Computed values

At the rev-vdW-DF2 level, the conversion of adsorbed N2H4 to 2 NH2 adsorbates on acac/Ru(0001) at a surface ligand density of 2.5 nm⁻² (1.59 nm² cell, acac: acetylacetonate) shows a N-N distance in the transition state (breaking bond) of 2.04 Å, a magnitude of the transition state's imaginary frequency (rigid slab) of 299 cm-1, a net Bader charge on the adsorbate in the transition state of -0.03 e and a zero-point correction to the forward barrier of -0.13 eV.